Simulation summary

When a surface Ti atom (bonded to 5 N, and to O of the adsorbate; 0.2 Å above the adsorbate-free surface's top heavy atom; one of 2 alike) beside reacted H2O2 (split into 2 × OH (on Ti)) on bare TiN(100) (coverage 0.86 per nm²) is calculated with RPBE ΔSCF on r2SCAN+rVV10 geometries (remark: its lab check passed, but had no case like this; its calibration, in a metal, may not carry over; other products may be lower), the Ti 2p3/2 XPS peak position on a Fermi-referenced binding-energy scale calibrated with one measured line is 455.49 eV.